Calculated properties

formula & symmetry & functional & birefringence at 589 nm (if below the direct band gap) & index of refraction at λ = 589 nm (if hν is below the direct bandgap) \\
\hline
BST50 (BaSrTi₂O₆) & Fm-3m, cubic & r2SCAN with independent particles and HSE06's gap, at 589 nm & 0.000 & 2.37 \\
MgCdSi2Se6 & C2 & r2SCAN with independent particles and HSE06's gap, at 589 nm & 0.100 & 2.46 \\
AcSeBr & P2₁/c, monoclinic & r2SCAN with independent particles and HSE06's gap, at 589 nm & 0.116 & 2.21 \\
CaSnSiS4 & Pnma & r2SCAN+rVV10 with independent particles and HSE06's gap, at 589 nm & 0.212 & 2.62 \\
AgNbMoO₆ & Ima2, orthorhombic & r2SCAN with independent particles and HSE06's gap, at 589 nm & 0.247 & 2.24 \\
Zn₆Ge₃Se₅S₇ & P1, triclinic & r2SCAN with independent particles and HSE06's gap, at 589 nm & 0.034 & 2.67 \\
technetium(VII) oxide (Tc₂O₇) & Pbca, orthorhombic & r2SCAN+rVV10 with independent particles and HSE06's gap, at 589 nm & 0.120 & 2.31 \\
tin niobate (SnNb₂O₆) & R3, rhombohedral & r2SCAN with independent particles and HSE06's gap, at 589 nm & 0.055 & 2.38 \\
potassium dititanate (K₂Ti₂O₅) & C2/m, monoclinic & r2SCAN with independent particles and HSE06's gap, at 589 nm & 0.139 & 1.86 \\
Hg₇Sb₂OF₁₄ & P1, triclinic & r2SCAN with independent particles and HSE06's gap, at 589 nm & 0.520 & 2.02 \\
Hg₂Mo₂O₇ & P-1, triclinic & r2SCAN with independent particles and HSE06's gap, at 589 nm & 0.477 & 2.56 \\
BaTi2O5 & C2/m & r2SCAN with independent particles and HSE06's gap, at 589 nm & 0.046 & 2.25 \\
Cu6W5S10Br6 & Cm & r2SCAN+rVV10 with independent particles and HSE06's gap, at 589 nm & 0.503 & 2.92 \\
Rb₂HgCl₄ & P4/mmm, tetragonal & r2SCAN+rVV10 with independent particles and HSE06's gap, at 589 nm & 0.177 & 1.72 \\
RbCu₂TaS₄ & Pma2, orthorhombic & r2SCAN with independent particles and HSE06's gap, at 589 nm & 0.270 & 2.30 \\
CsP₅ & Imm2, orthorhombic & r2SCAN with independent particles and HSE06's gap, at 589 nm & 0.715 & 2.40 \\
AgAlTe2 & I-42d & r2SCAN+rVV10 with independent particles and HSE06's gap, at 589 nm & 0.025 & 3.06 \\
double perovskite LiSr₂ReO₆ & Fm-3m, cubic & r2SCAN with independent particles and HSE06's gap, at 589 nm & 0.000 & 2.36 \\
SrAl₂Te₄ & I422, tetragonal & r2SCAN+rVV10 with independent particles and HSE06's gap, at 589 nm & 0.258 & 2.82 \\
vacancy-ordered double perovskite rubidium hexachlorotellurate & - & r2SCAN+rVV10 with independent particles and HSE06's gap, at 589 nm & 0.000 & 2.10 \\
Ag₂TiOF₄ & Pnma, orthorhombic & r2SCAN+rVV10 with independent particles and HSE06's gap, at 589 nm & 0.117 & 1.93 \\
RbP4N7 & Pnma & r2SCAN with independent particles and HSE06's gap, at 589 nm & 0.040 & 1.98 \\
Sr3MgTiN4 & Pnna & r2SCAN with independent particles and HSE06's gap, at 589 nm & 0.090 & 2.42 \\
rubidium telluride (Rb₂Te) & P6₃/mmc, hexagonal & r2SCAN with independent particles and HSE06's gap, at 589 nm & 0.038 & 2.21 \\